α-cristobalite SiO2(101) surface with 4.9 single silanol groups per nm², band of the skeletal bend at Ru bonded to six C and O (mixed with the skeletal bend at C bonded to O and Ru; skeletal bend at CH bonded to two C and Ru; one mode per cell) at the reacting site after the step Ru(chd)(CO)3 → Ru(chd)(CO)2* + CO (chd = 1,3-cyclohexadiene), simulation cell of 1.6 nm² / rev-vdW-DF2 (remark: such values missed their lab check in r2SCAN+rVV10; the product may have lower forms) / harmonic wavenumber 582 cm-1
Zr(NMe2)4 adsorbed on hydroxylated bixbyite In2O3(111), with 3.4 bridging OH per nm², non-dissociative adsorption, θ = 0.56 nm⁻² / RPBE-D3//r²SCAN+rVV10 (remark: not checked against measurements; at best metastable, as a reacted form is lower in r2SCAN+rVV10; a bond of the surface opens) / adsorption energy (negative if bound) -1.41 eV
N2O adsorbed on amorphous HfO2 with 6.7 F per nm², coverage 0.84 per nm², intact / r²SCAN+rVV10 (remark: one small patch, and a learned potential made the glass; the surface is metastable, as it has a lower form) / net Bader charge on the adsorbate 0.04 e / vacuum level shift on adsorption -0.36 eV
wurtzite AlN (space group P63mc), Fe on Al's site, charge +1, spin 2, about C3v symmetry, nucleus: N with 1 Fe at 1.89 Å and 3 Al at 1.95 Å, 1.89 Å from the atom with the most spin / DFT-HSE06 / principal ¹⁴N hyperfine value (smallest in size) 4.09 MHz / principal ¹⁴N hyperfine value (middle in size) 4.09 MHz / principal ¹⁴N hyperfine value (largest in size) -7.07 MHz / core-polarization part of the isotropic ¹⁴N hyperfine coupling 2.50 MHz
O2 adsorbed on Ru(10-15) precovered with 1.2 dmbd per nm², 1.69 nm² cell, dmbd: 2,3-dimethylbutadiene / rev-vdW-DF2 (remark: this method missed its lab check on clean surfaces; an adsorbed state may be short-lived; it may split as it lands) / adsorption energy (negative if bound) -2.91 eV
clean Si(001)-2×1, band of the twist of SiH2 bonded to Cl and Ge (one mode per cell) at the reacting site after the step SiH3Cl(g) → SiH2Cl* + H* (at neighbouring atoms of two dimers in one row (bare Si and bare Ge)), 2.4 nm² cell / DFT-PBEsol (remark: the product may have lower forms) / harmonic wavenumber 641 cm-1
GaAs (space group F-43m), Au on Ga's site at the Ga core of the 90° Shockley partial, Burgers vector 1/6⟨112⟩, line along ⟨110⟩, glide plane (111), core structure: glide set, with the double-period reconstruction, one defect per 16.0 Å of line / DFT-r2SCAN (remark: not checked against measurements) / transition level above the bulk valence band (+2/0, at the core) 0.29 eV / transition level above the bulk valence band (+1/0, in the bulk) 0.02 eV / transition level above the bulk valence band (0/-1, in the bulk) 0.27 eV / transition level above the bulk valence band (-1/-2, in the bulk) 0.57 eV